CoAuCu4Sn6 [P-3m1]
functional: MACE-MPA-0 (machine-learned potential)
E_f: -0.05 eV per atom

SrW6S8 [#148]
functional: PBEsol
E_f: -0.79 eV per atom

InSbS [C2/m], sheet, 1 layer
functional: LDA
E_f: -0.29 eV per atom

CaPtZnAl2 [#107]
functional: LDA
remark: doubtful: it includes the strain energy of another functional's geometry
E_f: -0.65 eV per atom

ordered In1.5Ga0.5AlN2P [#5]
functional: r2SCAN
E_f: -0.40 eV per atom

ordered CsI0.5Br1.5 [#8]
functional: PET-OMAD-S (machine-learned potential)
E_f: -1.38 eV per atom

In5GaSe3S3 [#8], 2D form, 1 ML
functional: rVV10
E_f: -0.48 eV per atom

Bi3AsSe3O4 [#38]
functional: SevenNet-l3i5 (machine-learned potential)
E_f: -0.77 eV per atom

Hf2Ir6B [Fm-3m]
functional: r2SCAN
E_f: -0.94 eV per atom

ZrRh5Al4 [P4/mmm]
functional: r2SCAN
E_f: -1.10 eV per atom

HfTe3Se [#40]
functional: PET-OMAD-S (machine-learned potential)
E_f: -0.62 eV per atom

Mo3WCr9 [#160]
functional: PBEsol
E_f: 0.10 eV per atom